First-principles data

1. SiO2/4H-SiC stack with (0001) and (000-1) interfaces (model 4), regular C-C bond with added 2 H (charge 0; 0.6 Å into the 4H-SiC from the interface at the Si face (0001) of 4H-SiC; nearest its centre are C at 0.4 Å, H at 1.1 Å and C at 1.3 Å) in a stack: PBEsol on HSE06 geometries (remark: atoms' shifts narrowly missed their lab check; one small model of the interface; the named bond stays whole, and another breaks) initial-state O 1s XPS shift produced by the defect at a single atomic site 3.5 Å from its center 0.00 eV, initial-state Si 2p XPS shift produced by the defect at a single atomic site 3.5 Å from its center -0.27 eV, initial-state Si 2p XPS shift produced by the defect at a single atomic site 3.6 Å from its center -0.11 eV, defect-induced ΔEB(O 1s) (initial state, averaged over 2 atoms 3.7 Å from the defect center) 0.01 eV, initial-state Si 2p XPS shift produced by the defect at a single atomic site 3.8 Å from its center -0.26 eV, initial-state O 1s XPS shift produced by the defect at a single atomic site 4.0 Å from its center 0.03 eV
2. Si(001)/SiO2/HfO2 stack, O vacancy (charge 0; 2.7 Å into the amorphous HfO2 from the SiO2/HfO2 interface nearest the channel's upper face; nearest its centre are Hf at 2.0 Å, Hf at 2.1 Å and Hf at 2.2 Å) in a stack: PBEsol on HSE06 geometries (remark: atoms' shifts narrowly missed their lab check; one small model of the interface) defect-induced initial-state O 1s binding-energy shift for one atom 2.7 Å from the defect center (higher-valued of 2 site types at that distance) 0.10 eV, defect-induced ΔEB(O 1s) (initial state, averaged over 2 atoms 2.9 Å from the defect center) 0.02 eV, initial-state O 1s XPS shift produced by the defect at a single atomic site 3.1 Å from its center 0.09 eV, initial-state O 1s XPS shift produced by the defect at a single atomic site 3.2 Å from its center 0.03 eV, initial-state Si 2p XPS shift produced by the defect at a single atomic site 3.4 Å from its center 0.11 eV, defect-induced ΔEB(O 1s) (initial state, averaged over 2 atoms 3.4 Å from the defect center) -0.03 eV